Computed values

Within r2SCAN+rVV10, MoTe2 (molybdenum(IV) telluride) (P21/m) is found to have a DOS within ~0.4 eV of EF of 0.308 states/eV per atom.